DFT results

formula; symmetry; case; theory; remark; result; observed
AlNbO4; #115; -; GW (G0W0@PBE); -; theoretical band gap 3.45 eV; -
YSc4InN6; #8; -; PET-OMat-S (machine-learned potential); -; volume 12.3 Å³/atom; -
Pb2ZrTiO6; #99; (100)-plane biaxial strain: -1.2%; PBEsol; -; theoretical band gap 1.69 eV; -
Li2O; #225; -; PBEsol; -; static permittivity 7.3; static permittivity 6 (at 7-15 GHz, before irradiation, microwave cavity perturbation)
In2GaP3; #156; -; RPBE; -; volume 25.6 Å³/atom; -
AlSn; #156; -; r2SCAN; doubtful; mean Fermi velocity 9.783 10⁵ m/s; -
Al4P3Sb; #160; -; GFN1-xTB (tight binding); -; volume 22.2 Å³/atom; -
Co3Au; Pm-3m; +1.5% uniaxial strain along [111]; EAM (force field); -; volume 12.7 Å³/atom; -